r²SCAN predicts that trigonal Ga3BAs4 [#156] has an E_form of -0.20 eV per atom.
RPA@r2SCAN gives TiNbSb [P4/nmm] an E_form of -0.39 eV per atom.
rVV10 gives orthorhombic Pt5Au [#65] (remark: doubtful: it includes the strain energy of another functional's geometry) an E_form of 0.06 eV per atom.
r2SCAN+rVV10 gives TiSe2 [P63/mmc] (remark: doubtful: it includes the strain energy of another functional's geometry) an E_form of -1.17 eV per atom.
HSE gives monoclinic Ba2HfSe4 [#11] an E_form of -1.94 eV per atom.
LDA gives trigonal V2Fe [#164] (remark: doubtful: it includes the strain energy of another functional's geometry) an E_form of -0.23 eV per atom.
SOGGA gives CaAu4As2 [R-3m] an E_form of -0.28 eV per atom.
r²SCAN gives monoclinic BaTa3O8 [#12] an E_form of -2.99 eV per atom.
MACE-MPA-0 (machine-learned potential) predicts that orthorhombic HfNbZr2Ti4As4 [#38] has an E_form of -0.88 eV per atom.
RPA@r2SCAN predicts that CrTi3C2N2 [P3m1] has an E_form of -0.73 eV per atom.
WC predicts that monoclinic PtPdGeSi [#6] (remark: doubtful: it includes the strain energy of another functional's geometry) has an E_form of -0.58 eV per atom.
vdW-DF-C09 gives triclinic Os9O10 [#2] (remark: doubtful: it includes the strain energy of another functional's geometry) an E_form of -0.38 eV per atom.
PET-MAD-S 1.6 (machine-learned potential) gives tetragonal Au3BiTe4 [#139] an E_form of 0.03 eV per atom.
rVV10 gives triclinic C12H10CuN12 [#2] an E_form of 0.02 eV per atom.
rSCAN predicts that cubic TiIr2Ge [#225] (remark: doubtful: it includes the strain energy of another functional's geometry) has an E_form of -0.41 eV per atom.
r²SCAN predicts that InAl4N2P3 [R3m] has an E_form of -0.64 eV per atom.
N12 gives Mn2PtPd [Pmmm] (remark: not the ground state; doubtful: it includes the strain energy of another functional's geometry) an E_form of -0.12 eV per atom.
rSCAN gives Ti2Ta2Nb2C3 [C2/m] (remark: doubtful: it includes the strain energy of another functional's geometry) an E_form of -0.68 eV per atom.
r2SCAN+rVV10 predicts that tetragonal Fe6ZnGe [#123] (remark: doubtful: it includes the strain energy of another functional's geometry) has an E_form of -0.05 eV per atom.
LDA predicts that BaMg3Ge8O20 [Pm] (remark: doubtful: it includes the strain energy of another functional's geometry) has an E_form of -2.24 eV per atom.
r²SCAN predicts that hexagonal Ti2HfC [#194] has an E_form of -0.54 eV per atom.
SOGGA11 gives triclinic C6H6Br2As2O [#2] (remark: doubtful: it includes the strain energy of another functional's geometry) an E_form of 0.17 eV per atom.
PBEsol+D3(BJ) predicts that BeHg3TeS3 [Amm2] (remark: doubtful: it includes the strain energy of another functional's geometry) has an E_form of -0.33 eV per atom.
HSE gives YNiAl4Si2 [R-3m] an E_form of -0.51 eV per atom.